DFT results

gaseous CuHF, name: fluorohydridocopper by binary-encounter-Bethe (BEB) theory on Hartree-Fock orbitals with an ωB97M-V threshold (remark: not checked against measurements; Hartree-Fock's electronic state may differ from DFT's) => maximum of the total ionization cross section σ_ion(E) for electron collisions 4.17 Å², position of the maximum in the electron ionisation cross-section 108 eV
gaseous Nb(SH)2, name: bis(sulfanyl)niobium by binary-encounter-Bethe (BEB) theory on Hartree-Fock orbitals with an ωB97M-V threshold (remark: not checked against measurements; Hartree-Fock's electronic state may differ from DFT's) => maximum of the total ionization cross section σ_ion(E) for electron collisions 13.3 Å², position of the maximum in the electron ionisation cross-section 61 eV
gaseous TiCl(NH3), name: amminechlorotitanium by binary-encounter-Bethe (BEB) theory on Hartree-Fock orbitals with an ωB97M-V threshold (remark: not checked against measurements; Hartree-Fock's electronic state may differ from DFT's; a ground state's spin is unsure) => maximum of the total ionization cross section σ_ion(E) for electron collisions 11.0 Å², position of the maximum in the electron ionisation cross-section 66 eV
gaseous PF2Cl, name: chlorodifluorophosphine by binary-encounter-Bethe (BEB) theory on Hartree-Fock orbitals with an ωB97M-V threshold (remark: not checked against measurements) => maximum of the total ionization cross section σ_ion(E) for electron collisions 7.23 Å², position of the maximum in the electron ionisation cross-section 90 eV
gaseous GaMe(SiMe3), name: methyl(trimethylsilyl)gallium by binary-encounter-Bethe (BEB) theory on Hartree-Fock orbitals with an ωB97M-V threshold (remark: not checked against measurements) => maximum of the total ionization cross section σ_ion(E) for electron collisions 18.8 Å², position of the maximum in the electron ionisation cross-section 68 eV
gaseous MeOCH2CH2OMe, name: 1,2-dimethoxyethane by binary-encounter-Bethe (BEB) theory on Hartree-Fock orbitals with an ωB97M-V threshold => maximum of the total ionization cross section σ_ion(E) for electron collisions 13.8 Å²
gaseous Mo(CO)3(NH3), name: amminetricarbonylmolybdenum by binary-encounter-Bethe (BEB) theory on Hartree-Fock orbitals with an ωB97M-V threshold (remark: not checked against measurements; Hartree-Fock's electronic state may differ from DFT's) => maximum of the total ionization cross section σ_ion(E) for electron collisions 17.6 Å², position of the maximum in the electron ionisation cross-section 82 eV
gaseous IrCl4, name: iridium tetrachloride by binary-encounter-Bethe (BEB) theory on Hartree-Fock orbitals with an ωB97M-V threshold (remark: not checked against measurements; Hartree-Fock's electronic state may differ from DFT's) => maximum of the total ionization cross section σ_ion(E) for electron collisions 15.7 Å², position of the maximum in the electron ionisation cross-section 75 eV
gaseous W(NH2)3, name: triamidotungsten by binary-encounter-Bethe (BEB) theory on Hartree-Fock orbitals with an ωB97M-V threshold (remark: not checked against measurements; Hartree-Fock's electronic state may differ from DFT's) => maximum of the total ionization cross section σ_ion(E) for electron collisions 13.6 Å², position of the maximum in the electron ionisation cross-section 74 eV
gaseous Ge(OH)(Me-amd), name: (N,N'-dimethylacetamidinato)(hydroxo)germanium by binary-encounter-Bethe (BEB) theory on Hartree-Fock orbitals with an ωB97M-V threshold (remark: not checked against measurements) => maximum of the total ionization cross section σ_ion(E) for electron collisions 18.7 Å², position of the maximum in the electron ionisation cross-section 76 eV
gaseous Cu(O2CH)2, name: bis(formato)copper by binary-encounter-Bethe (BEB) theory on Hartree-Fock orbitals with an ωB97M-V threshold (remark: not checked against measurements; its ionization threshold is unsure; Hartree-Fock's electronic state may differ from DFT's) => maximum of the total ionization cross section σ_ion(E) for electron collisions 11.1 Å², position of the maximum in the electron ionisation cross-section 104 eV
gaseous Mo(CO)(PMe3), name: carbonyl(trimethylphosphine)molybdenum by binary-encounter-Bethe (BEB) theory on Hartree-Fock orbitals with an ωB97M-V threshold (remark: not checked against measurements; Hartree-Fock's electronic state may differ from DFT's) => maximum of the total ionization cross section σ_ion(E) for electron collisions 22.1 Å², position of the maximum in the electron ionisation cross-section 70 eV